a CuInP2S6-type monolayer of CuYP2Se6, relaxed from a polar start, dipole pointing up by r²SCAN+rVV10 (remark: not checked against measurements; another form is lower than the polar one) -> minimum Y–Se distance for 6-fold coordinated Y 2.84 angstrom, longest Y–Se bond length (6-fold coordinated Y) 2.93 angstrom, minimum Cu–Se distance for 6-fold coordinated Cu 2.38 angstrom, longest Cu–Se bond length (6-fold coordinated Cu) 3.58 angstrom